Calculated properties

formula & case & functional & remark & Hirshfeld moment on Cs [μB] & net magnetic moment (spin) [μB] \\
\hline
isolated Cs atom on suspended pristine graphene & at its final position after adsorption & r2SCAN+rVV10 & the spin state depends on the k-mesh & 0.00 & 0 \\
one cesium atom on an unsupported, defect-free monolayer of 1H-WSe₂ & at its final position after adsorption & r2SCAN+rVV10 & the spin state depends on the k-mesh & 0.00 & 1 \\